DFT results

According to r2SCAN meta-GGA, the tetragonal polymorph of HfO₂ (P42/nmc) with 3.12% of its cation sites taken by Ca and 3.12% by Mo (stress-free, one quasi-random Hf30CaMoO64 cell) (remark: the same calculation in r2SCAN+rVV10 missed its lab check) has a relative energy (polar Pca2_1 phase = 0) of 44.6 meV per formula unit.

At the harmonic transition-state theory on optB88-vdW//rev-vdW-DF2 level, the dissociation of adsorbed HCHO into adsorbed HCO and H on Rh(111) with 1.9 preadsorbed Cp ligands per nm² (1.57 nm² cell) (remark: the same calculation in rev-vdW-DF2 missed its lab check on clean surfaces' barriers) shows a log10 of the forward rate constant in s⁻¹ at 200 °C of 12.4, a log10 of the forward rate constant in s⁻¹ at 300 °C of 12.5, a log10 of the forward rate constant in s⁻¹ at 400 °C of 12.6 and a log10 of the reverse rate coefficient in s⁻¹ per surface site at 300 °C, for unit coverages of the reacting species of 7.3.

At the spin-polarized r2SCAN+rVV10 on geometries relaxed without spin level, a ferroelectric Pca2_1 Hf₀.₅Zr₀.₅O₂(001) film sandwiched between Ta-terminated TaN(111) electrodes under short-circuit conditions (8 cation planes thick, ordered alloy, rock-salt TaN strained to fit the film, abrupt single-domain model, polarization counted from cubic fluorite, with 1/2 H added for each outermost cation at its top interface, polarized toward the top interface) (remark: the same calculation in HSE06 missed its lab check; an electrode reconstructed) shows a Schottky barrier for electrons ΦBn (P away from the contact) of 1.02 eV, a conduction-band offset from the electrode Fermi level (P toward the interface) of 0.97 eV, a hole barrier height for polarization directed away from the interface of 3.61 eV and a p-type SBH (polarization into the interface) of 3.66 eV.

According to LAK on r2SCAN geometries, an O atom (bonded to 1 In and 2 Ga; 3.01 Å from the defect) at an O vacancy (charge +2; the missing O was bonded to 1 In, 2 Ga and 1 Zn; nearest metals Zn at 2.2 Å, Ga at 2.3 Å, Ga at 2.3 Å, In at 2.5 Å and Ga at 3.3 Å) in amorphous InGaZnO_x (In/Ga/Zn molar ratio 2/3/1) (remark: such values missed their lab check; a learned potential made the glass; includes a lasting rearrangement of the glass) has a C_Q(¹⁷O) of 5.40 MHz.

At the DD-PBE0 on HSE06 geometries level, N on O's site next to Si on Al's site in alpha-Al2O3 (R-3c) (charge -1, spin 1/2, about C1 symmetry, nucleus: Al with 5 O at 1.87 to 2.01 Å and 1 N at 1.92 Å, 3.25 Å from the atom with the most spin) (remark: this charge is never the stable one) shows a ²⁷Al nuclear quadrupole coupling constant (NQCC) of -7.47 MHz and a net spin within the atom's Voronoi cell of 0.005 electrons.

At the r2SCAN+rVV10 level, the reaction Cl* + H* → HCl(g) (recombinative desorption) at facing atoms of two dimer rows (Ge-Cl and Sn-H) on Ge(001)-(2×1), bare except at the reaction site (2.56 nm² cell) (remark: this method missed its lab check on barriers) shows a reaction barrier of 1.08 eV, a reverse activation energy from the adsorbed products of 0.17 eV and an overall energy barrier including desorption (largest rise from any state to a later one) of 1.25 eV.

At the ωB97M-V//r2SCAN+rVV10 level, the reaction Mg(CH3COO)* + F* → Mg vacancy + MgF(CH3COO)(g) at a top Mg atom (originally bonded to 5 F) on MgF2(110) (1.58 nm² cell) (remark: not checked against measurements) shows a desorption energy of the volatile etch product of 6.00 eV.

According to HSE06 hybrid DFT, Li_Ga-Si_Ga in gallium mononitride (GaN) (charge 0, spin 1/2, about Cs symmetry, nucleus: N with 3 Ga at 1.94 Å, with the most spin) has a ¹⁴N Fermi contact hyperfine constant of 29.4 MHz, an axial part b of the ¹⁴N hyperfine interaction (A∥ = a_iso + 2b) of 36.6 MHz, a ¹⁴N NQCC of 4.39 MHz, a ηQ of 0.01, a net spin within the atom's Voronoi cell of 0.794 electrons and a s contribution to the site's PAW-sphere spin magnetisation of 0.021 electrons.